First-principles data

Formula & Symmetry & Theory & Remark & Energy of formation [eV/atom] \\
\hline
BaFCl & P4/nmm, #129 & MS2 & doubtful: it includes the strain energy of another functional's geometry & -3.34 \\
Ge2Bi2S2Te3 & Cm, #8 & DFT-PBE & - & -0.12 \\
cobalt ruthenium palladium silicide (Co2RuPd2Si5) & P4mm, #99 & DFT (LDA) & doubtful: it includes the strain energy of another functional's geometry & -0.48 \\
gold chloride (Au2Cl3) & R-3c, #167 & revPBE & doubtful: it includes the strain energy of another functional's geometry & 0.11 \\
Sn2HfGeN4 & Cm & PET-OMat-S (machine-learned potential) & - & -0.36 \\
ordered Sc0.25In0.5Al0.25N & Fmmm, #69 & PET-OMat-S (machine-learned potential) & - & -0.55 \\
CdPbO2 & P4mm & SCAN & doubtful: it includes the strain energy of another functional's geometry & -1.02 \\
HfSi2N4 & Imma, #74 & MACE-MPA-0+D3(BJ) (machine-learned potential) & - & -1.11 \\